We ran DFT-PBEsol on the (10-1) surface of Pt2GeSi in P21/m and found that its work function is 5.0 eV.
When the (0001) surface of TiAgB in P-3m1 is calculated with DFT-r2SCAN, the work function is 3.5 eV.
When the (103) surface of tetragonal Re2Al in I4/mmm, No. 139 is calculated with DFT-r2SCAN, the work function is 5.1 eV.
When the (10-10) surface of rhombohedral NaLu6Pt7 in R-3, No. 148 is calculated with DFT-r2SCAN, the work function is 3.3 eV.
We ran DFT-PBEsol on the (201) surface of tetragonal ScTiTaOs4Al in P4/mmm, No. 123 and found that its work function is 4.2 eV.
We ran DFT-r2SCAN on the (201) surface of orthorhombic HfCoSi in Pnma, No. 62 and found that its work function is 4.0 eV.
We ran r²SCAN+rVV10 on the (010) surface of orthorhombic K5Pa4Ir12Si12 in Cmmm, No. 65 and found that its work function is 2.1 eV.
When the (130) surface of TaB in Cmcm is calculated with DFT-r2SCAN, the work function is 4.7 eV. In the lab, TaB (Cmcm) shows a work function of 2.89 eV.
We ran DFT-r2SCAN on the (01-15) surface of MgCu3 in R-3m and found that its work function is 4.1 eV.
When the (10-12) surface of hexagonal Sr2Th3Si3C in P63/mcm, No. 193 is calculated with DFT-r2SCAN, the work function is 3.0 eV.
We ran DFT-r2SCAN on the (30-31) surface of LaNi2Zn3 in P6/mmm (no spin) and found that its work function is 3.6 eV.
We ran DFT-r2SCAN on the (001) surface of tetragonal MoGaAl in I41/amd, No. 141 and found that its work function is 4.4 eV.